Computed values

With r2SCAN, we obtain for Pb on the Ag site in Pd₅Ag₂ intermetallic (#15) (doped with 25% lead) a DOS within ~0.4 eV of EF of 0.941 states/eV per atom. Calculations on a neutral Ag-on-Zn antisite (next to 4 Ag, 4 Rh and 6 Zn) in Rh2AgZn3 (P4/mmm) (24-atom cell) with PBEsol yield a DOS within ~0.4 eV of EF of 0.390 states/eV per atom. Calculations on W on the Nb site in NbCo₄Ni intermetallic (#216) (site fraction 1/4) with r2SCAN yield a DOS within ~0.4 eV of EF of 1.034 states/eV per atom, an electron spin polarization in an energy window around EF of -55.65 %, a net spin magnetization integrated over the cell of 24.66 μB and a largest local spin magnetic moment μ_spin of 1.786 μB. Calculations on P substituting for S (site 2 of 3) in NbW3S3Se5 (Pm) (1 in 6) with rVV10 yield a DOS within ~0.4 eV of EF of 0.424 states/eV per atom. With HSE06, we obtain for Ta on the Ti site (14-fold site) in AlInCu₂Ni₂Ti₂ (#115) (site fraction 1/8) a DOS within ~0.4 eV of EF of 0.296 states/eV per atom. With vdW-DF-cx, we obtain for the zirconium titanium selenide ZrTiSe₄ (#10) a DOS within ~0.4 eV of EF of 0.262 states/eV per atom. With r²SCAN+rVV10, we obtain for Ni substituting for Pd (12-fold site) in YPd5Al (P4/mmm) (1 in 20) a DOS within ~0.4 eV of EF of 0.478 states/eV per atom. With PBEsol, we obtain for Ti4SiC2S (Amm2) a DOS within ~0.4 eV of EF of 0.341 states/eV per atom. With r2SCAN, we obtain for a neutral vacancy on the Ni sublattice (site 2 of 2) in PtNi₆Sn intermetallic (#187) (supercell size: 24 atoms) a DOS within ~0.4 eV of EF of 1.064 states/eV per atom, an electron spin polarization in an energy window around EF of -53.64 %, a net spin magnetization integrated over the cell of 9.549 μB and a largest local spin magnetic moment μ_spin of 0.613 μB. With HSE06, we obtain for Al on the Sn site in TaSn₂ intermetallic (#140) (site fraction 1/16) a DOS within ~0.4 eV of EF of 0.392 states/eV per atom. With HSE06, we obtain for the yttrium copper arsenide YCuAs₂ (#12) a DOS within ~0.4 eV of EF of 0.140 states/eV per atom. Calculations on Nb6WZn (I4/mmm) with vdW-DF yield a DOS within ~0.4 eV of EF of 1.009 states/eV per atom. With HSE06, we obtain for Te substituting for P (4-fold site) in LaRh2P2 (Fmmm) (1 in 12) a DOS within ~0.4 eV of EF of 0.315 states/eV per atom. With PBEsol, we obtain for Fe on the Mn site in Ni2In-type CoMnGe (doped with 16.7% iron) a DOS within ~0.4 eV of EF of 0.826 states/eV per atom, an electron spin polarization in an energy window around EF of -17.47 %, a net spin magnetization integrated over the cell of 16.95 μB and a largest local spin magnetic moment μ_spin of 2.689 μB. Calculations on W on the vanadium site in a sheet of palladium vanadium telluride PdV₂Te₆ (site fraction 1/6) with PBEsol yield a DOS within ~0.4 eV of EF of 0.444 states/eV per atom, a net spin magnetization integrated over the cell of 0.000 μB and a largest local spin magnetic moment μ_spin of 0.000 μB. Calculations on a neutral As-on-N antisite (site 2 of 3) in Ga2NAs (Pm) (24-atom cell) with LDA yield a DOS within ~0.4 eV of EF of 0.087 states/eV per atom.